Computed values

Formula & Space group & Case & Method & Remark & Result \\
\hline
magnesium oxide (MgO) & Fm-3m, no. 225 & under (111)[11-2] shear, all other stress components relaxed & r2SCAN & past the first instability in r2SCAN & volume change (at 21% shear strain) 5.6 %; volume change (at 24.5% shear strain) 7.6 %; volume change (at 28% shear strain) 9.7 %; volume change (at 31.5% shear strain) 12.2 %; volume change (at 35% shear strain) 14.7 %; volume change (at 38.5% shear strain) 17.5 % \\
gallium arsenide (GaAs) & F-43m, no. 216 & [110] compression with full transverse and shear relaxation & r2SCAN & - & volume change (at 0.8% compressive strain) -0.5 %; volume change (at 2% compressive strain) -1.2 %; volume change (at 4% compressive strain) -2.3 %; volume change (at 6% compressive strain) -3.6 %; volume change (at 8% compressive strain) -4.9 %; volume change (at 10% compressive strain) -6.1 % \\
germanium (Ge) & Fd-3m, no. 227 & under [100] uniaxial tensile stress & r2SCAN & - & volume change (at 30% tensile strain) 16.4 % \\
silicon (Si) & Fd-3m, no. 227 & periodically ordered alloy containing 1 Ge_Si per 16 Si lattice sites, charge-neutral Si$_{15}$Ge cell with F-43m symmetry, under [111] uniaxial tensile stress, remaining stresses zero & r2SCAN & - & volume change (at 1% tensile strain) 0.7 %; volume change (at 2.5% tensile strain) 1.7 %; volume change (at 5% tensile strain) 3.5 %; volume change (at 7.5% tensile strain) 5.4 %; volume change (at 10% tensile strain) 7.4 %; volume change (at 12.5% tensile strain) 9.5 % \\